PtAu4Mg4 (space group I4/mmm) by PBEsol -> V/N 16.8 A^3/atom
Ga2PAs (space group Cm), +3% biaxial strain in the (010) plane by PBEsol -> V/N 22.3 A^3/atom
Ni5Co2Ag4 (space group Cm) by r2SCAN -> V/N 13.2 A^3/atom
Ti₅Fe₄Ni (space group P4/mmm) by PBEsol -> V/N 12.5 A^3/atom